Calculated properties

| Formula | Space group | Functional | Result | observed |
|---|---|---|---|---|
| cubic gold(I) sulfide | Pn-3m, #224 | HSE | HSE06 lattice thermal conductivity in the a direction at 300 K from the phonon BTE 4.75 W/m·K; bb component of the lattice thermal conductivity tensor at 300 K (BTE with HSE06 force constants) 4.75 W/m·K; κ<sub>L</sub>,c (300 K, BTE, HSE06) 4.75 W/m·K; phonon mean free path at which the normalized cumulative κ<sub>L</sub> reaches 0.5 (BTE with HSE06, T = 300 K) 15.7 nm; HSE06-BTE average κ<sub>lat</sub> at 300 K with no isotope scattering 4.75 W/m·K; four-phonon scattering fraction for heat-carrying phonons at 300 K (BTE, HSE06) 31.0 % | - |
| orthorhombic Li<sub>2</sub>NiAl<sub>4</sub> | Cmcm, #63 | r²SCAN | E<sub>form</sub> -0.2 eV/atom | - |
| As4Te3S3 | P1 | r²SCAN+rVV10 | shear modulus G 12 GPa; modulus of elasticity 29 GPa | - |
| Nd2Zn6Ge3 | P-62m | r²SCAN | λ<sub>ep</sub>⟨(ħω)²⟩ with the r²SCAN functional 53 meV²; r2SCAN logarithmically averaged phonon energy ħω_log 12.8 meV | - |
| ScInTe2 | R-3m | r²SCAN | E<sub>form</sub> -1.0 eV/atom | - |
| hexagonal LiSrP | P6<sub>3</sub>/mmc, #194 | r²SCAN | ε<sub>elec</sub> from r2SCAN 6.97 | - |
| HfW2O8 | C2/m | HSE | net magnetization 0.0 Bohr magnetons per atom | - |
| Bi4Se2S | R-3m | r²SCAN+rVV10 | crystallographic density D<sub>x</sub> 8.13 g/cm³; decomposition energy ΔE<sub>d</sub> (compound minus competing phases) 11 meV atom⁻¹; crystal binding energy relative to isolated atoms 2.97 eV/atom; electronic DOS g(E<sub>F</sub>) 0.08 per eV per atom | density 7.93 g/cm³ (laitakarite) |